Computed values

crystal  case  theory  remark  energy of the reaction-path starting point relative to the neutral dangling bond and H₂ at infinite separation [eV]  ΔETS vs. DB⁰ + H₂(g) [eV]  EFS relative to neutral DB + H₂(g) [eV]  total-energy change from separated reactants to separated products [eV]
Si dangling bond (backed by three O) near the interface of SiO2 on Si(001) under 1.5% biaxial compression  3.6 Å into the amorphous SiO2 from interface 2, total charge 0, reaction: Si• + H2 → Si-H + H  HSE06 hybrid DFT  one path at one site in one model; an end point may not be fully relaxed; this method missed its lab check  0.02  0.48  0.32  0.29
C dangling bond back-bonded to three C atoms near the SiO₂/diamond(111) interface  0.7 Å into the diamond from interface 2, total charge 0, reaction: C• + H2 → C-H + H  r2SCAN+rVV10  one path at one site in one model; not checked against measurements  -0.02  0.42  -0.01  0.14